DFT results

1. Sc2TaN3 [Pnma, orthorhombic], (101) face: r²SCAN γ_surf 1.78 J/m2
2. RaSnO3 [Pm-3m, cubic]: HSE06 with spin-orbit coupling energy gap Eg from the HSE06 hybrid functional with spin–orbit interaction 2.12 eV, split-off energy Δ0 at the valence-band maximum in HSE06 0.029 eV, spin splitting at the top of the valence band with the HSE06 hybrid functional 0.000 meV, linear spin-splitting coefficient at the valence band maximum (HSE06) 0.00 eV Å, HSE06 Rashba fraction of the VBM spin texture 0.00 %, CBM spin splitting (HSE06) 0.000 meV
3. InSe3 [P1, triclinic], neutral vacant selenium site: r²SCAN+rVV10 vacancy-induced change in total magnetic moment 0.00 μ_B
4. SrCuBeGaSe4 [P3_1, trigonal]: r²SCAN bulk modulus K 55 GPa